DFT results

elementary step H₂O* → OH* + H* on the Si-terminated (111) surface of NiSi₂ at a preadsorbed Si coverage of 15.6 nm⁻², slab area 1.15 × 10⁻¹⁴ cm² per cell by rev-vdW-DF2 (remark: the surface itself rearranges) -> length of the breaking O-H bond in the transition state 1.24 Å, ν‡ (magnitude of the imaginary frequency, fixed slab) 1128 cm^-1, q_ads(TS), net Bader charge -0.43 e, ZPE difference between transition state and initial state -0.12 eV
H₂O₂(ads) → OOH(ads) + H(ads) on Me-amd-precovered (2.5 nm⁻²) Ir(111), 1.61 nm² cell, Me-amd: N,N'-dimethylacetamidinate by rev-vdW-DF2 -> length of the breaking O-H bond in the transition state 1.37 Å, ν‡ (magnitude of the imaginary frequency, fixed slab) 999 cm^-1, q_ads(TS), net Bader charge -0.33 e, ZPE difference between transition state and initial state -0.17 eV
the reaction acac* + CH3CH2OH* → Hacac* + CH3CH2O* on Pt(111), Hacac: acetylacetone (enol), acac: acetylacetonate by rev-vdW-DF2 -> length of the breaking O-H bond in the transition state 1.22 Å, r(O···H) of the newly forming bond in the transition structure 1.21 Å, ν‡ (magnitude of the imaginary frequency, fixed slab) 797 cm^-1, q_ads(TS), net Bader charge -0.24 e, ZPE difference between transition state and initial state -0.12 eV